Computed values

Formula & System & Functional & Remark & log10 of the barrier-crossing rate in s⁻¹ per vacant site from the gas phase at 100 °C and 1 Torr & log10 of the barrier-crossing rate in s⁻¹ per vacant site from the gas phase at 200 °C and 1 Torr & log10 of the barrier-crossing rate in s⁻¹ per vacant site from the gas phase at 300 °C and 1 Torr & log10 of the barrier-crossing rate in s⁻¹ per vacant site from the gas phase at 400 °C and 1 Torr & Base-10 log of the elementary-step rate constant, in s⁻¹, from the adsorbed initial state at 100 °C & Base-10 log of the elementary-step rate constant, in s⁻¹, from the adsorbed initial state at 200 °C \\
\hline
α-cristobalite SiO$_{2}$(101) at a hydroxyl coverage of 4.9 nm⁻² (one OH per silanol Si) & reaction O-BEt2* + NH3 → O-BEt(NH2)* + C2H6 (co-reactant's ligand exchange; following O-H* + BEt3 → O-BEt2* + C2H6; the grafted B is bonded to one O of the surface), simulation cell of area 1.63 nm² & transition-state theory on r²SCAN+rVV10 & this method missed its lab check on barriers & -6.7 & -5.0 & -3.9 & -3.2 & -6.3 & -2.5 \\